Simulation summary

Q: What does DFT (r2SCAN) give for a thin film exposing the (101) face of Ca$_4$Sr$_3$ (≈9-Å-thick layer, film plane {710} in the underlying cubic frame, outermost Ca exchanged for La)?
A: The E$_{vac}$ − E$_F$ is 2.64 eV.

Task: estimate the HSEsol result for a freestanding sheet of AgBrCl (remark: doubtful).
Answer: E$_{vac}$ − E$_F$ 6.70 eV

Task: estimate the TM result for Bi$_2$Sn$_4$P(10$\bar{1}$1) (No. 166) (film thickness 3.7 Å).
Answer: E$_{vac}$ − E$_F$ 4.21 eV

Q: What does hybrid DFT (HSE06) give for the (10-11) surface of CuAl4 (R-3m) (9.7 Å film)?
A: The E$_{vac}$ − E$_F$ is 4.16 eV.

Task: estimate the hybrid DFT (HSE06) result for Ga$_4$NiCa(001) (No. 51) (film thickness 13.6 Å) (remark: doubtful).
Answer: E$_{vac}$ − E$_F$ 3.24 eV

Task: estimate the hybrid DFT (HSE06) result for Ga$_2$PtZr$_2$(100) (No. 127) (film thickness 13.0 Å).
Answer: E$_{vac}$ − E$_F$ 3.52 eV

Task: estimate the r2SCAN+rVV10 result for NbSrO$_3$(100) (No. 62) (film thickness 11.3 Å).
Answer: E$_{vac}$ − E$_F$ 2.87 eV

Task: estimate the DFT (LDA) result for a freestanding sheet of MnSbTe (No. 156) (3 monolayers) (remark: doubtful).
Answer: E$_{vac}$ − E$_F$ 5.02 eV

Task: estimate the DFT (LDA) result for a Cl atom occupying a Se lattice site ($\mathrm{Cl_{Se}}$) (next to 2 Pt and 1 Ta) in a sheet of PtTaS$_2$Se$_2$ (25% Cl substitution) (remark: doubtful).
Answer: E$_{vac}$ − E$_F$ 5.47 eV

Q: What does DFT (r2SCAN) give for I substituting for S in a sheet of ZrS2 (1 in 24) (remark: doubtful)?
A: The E$_{vac}$ − E$_F$ is 4.98 eV.

Q: What does DFT-PBEsol give for NiRhMo$_2$(110) (No. 47) (film thickness 11.0 Å)?
A: The E$_{vac}$ − E$_F$ is 5.06 eV.

Task: estimate the hybrid DFT (HSE06) result for Au$_2$CoLa$_5$(010) (No. 55) (film thickness 6.2 Å).
Answer: E$_{vac}$ − E$_F$ 2.99 eV

Task: estimate the DFT-PBEsol result for RhLaP(11$\bar{2}$0) (No. 194) (film thickness 6.1 Å).
Answer: E$_{vac}$ − E$_F$ 3.44 eV

Task: estimate the DFT (r2SCAN) result for AlRhFeHf(110) (No. 216) (film thickness 10.8 Å) (remark: doubtful).
Answer: E$_{vac}$ − E$_F$ 4.40 eV

Task: estimate the DFT-PBEsol result for Co$_3$Ge$_2$(10$\bar{1}$1) (No. 166) (film thickness 4.2 Å).
Answer: E$_{vac}$ − E$_F$ 4.71 eV

Task: estimate the hybrid DFT (HSE06) result for Cu$_7$Ag$_2$(110) (No. 139) (film thickness 7.7 Å).
Answer: E$_{vac}$ − E$_F$ 4.33 eV